crystal	symmetry	system	method	remark	result	experimental value
BaEr₂NiO₅(100) surface	Immm	3.7 Å film	r2SCAN+SOC	-	net magnetic moment μ 0.88 μ_B/atom	-
Ru₃CuAl₄	P4/mmm	neutral interstitial O atom (Oᵢ), 32-atom cell	DFT (r2SCAN)	-	maximum host-atom displacement 0.228 angstrom	-
ScAlN2	Pm	neutral Al vacancy (site 4 of 4), 32-atom cell	DFT (r2SCAN)	-	average outward displacement of the defect's nearest neighbors 0.416 angstrom; maximum host-atom displacement 0.781 angstrom	-
USbS(100) surface	P4/nmm	6.0 Å film	DFT-PBEsol	-	surface energy γ 0.91 J/m2	-
Ba₂MgAl₃Ge₄	C222	Cd replacing Al (Cd_Al) (5-fold site), 1 in 9	SOGGA	-	density of states within about 0.4 eV of the Fermi energy 0.303 states/eV per atom	-
La₂W₂O₉	P1̄	Ta replacing W (Ta_W) (5-fold site), 1 in 4	HSE12s	-	computed electronic gap between occupied and empty levels 2.768 eV; net spin magnetic moment per cell 1 μB; largest on-site spin moment 0.668 μB	-
MgO₂(110) surface	Pa3̄	6.8 Å film	mBEEF	-	valence band maximum below the vacuum level 5.63 eV	-
W₂MoSi₅C₈	R3m	-	OFR2	-	density of states within about 0.4 eV of the Fermi energy 0.332 states/eV per atom	-
HfO₂(101) surface	P4₂/nmc	8.8 Å film	DFT (LDA)	-	electron affinity (EA) 2.99 eV	HfO2 (phase not stated): electron affinity = 2.7 eV
Pd10Au2SbAs	I4/mmm	-	SCAN	doubtful: it includes the strain energy of another functional's geometry	mixing energy relative to Pd₅AuAs and Pd₅AuSb in the P4/mmm structure 9.543 meV per atom	-
Mg₄Pt₅Al	P4/mmm	-	r2SCAN+SOC	-	density of states within about 0.2 eV of the Fermi energy 0.261 states/eV per atom	-
Ba₂CdSb₂	Cmc2₁	-	DFT (r2SCAN)	-	cell parameter a 4.919 angstrom; b 18.44 angstrom; length of lattice vector c 8.495 angstrom	-
Sc₂HfIr₉	P4/mmm	-	TM	-	density of states within about 0.4 eV of the Fermi energy 0.885 states/eV per atom	-
V₅MoMn₄(110) surface	P4/mmm	8.1 Å film	AM05	-	work function 4.35 eV	-
Mg₄La₂IrCu	Amm2	-	DFT (r2SCAN)	-	density of states within about 0.4 eV of the Fermi energy 0.559 states/eV per atom	-
Ca₄Cu	Pm3̄m	neutral Ca vacancy (V_Ca) (12-fold site), 40-atom cell, Cu-rich	SevenNet-l3i5 (machine-learned potential)	-	energy of formation 0.53 eV	-
In₆Sn₇(101̄1) surface	R3̄m	10.9 Å film	MACE-MPA-0 (machine-learned potential)	doubtful: the cells may differ in a second way, such as a distortion that only some of them made, so their differences needn't come from the stated change	surface energy γ 0.23 J/m2	-
Mg3PtPd2Zn3	P-62m	neutral Mg vacancy, 27-atom cell, from the pure elements	vdW-DF-cx	doubtful: it includes the strain energy of another functional's geometry	energy of formation 1.58 eV	-
double perovskite Ca₂ScOsO₆(010) surface	-	5.6 Å film	HISS	not the ground state	computed E_gap 3.33 eV	-
Sr₃Au₃Al₂	P2₁/m	Ag replacing Au (Ag_Au) (8-fold site), 1 in 12	MS-PBEl	doubtful: it includes the strain energy of another functional's geometry	energy of substitution 1.03 eV	-
RuIr₃	P4/mmm	-	OFR2	-	density of states within about 0.4 eV of the Fermi energy 0.925 states/eV per atom	-
SrCaCr₂O₈	I4̄m2	neutral O vacancy (V_O) (site 2 of 2), 36-atom cell	DD-RSH-CAM	-	computed width of the largest electronic gap close to EF 4.769 eV; computed electronic gap between occupied and empty levels 4.769 eV; net spin magnetic moment per cell 2 μB; largest on-site spin moment 1.650 μB	-
AgAuS₂	P2₁/c	neutral S vacancy (V_S) (site 1 of 2), 32-atom cell, from the pure elements	MACE-MPA-0+D3(BJ) (machine-learned potential)	-	energy of formation 1.55 eV	-
RbCdCO3F	P-6c2	K substituting for Rb, 1 in 6	DFT (r2SCAN)	-	energy of substitution -0.02 eV	-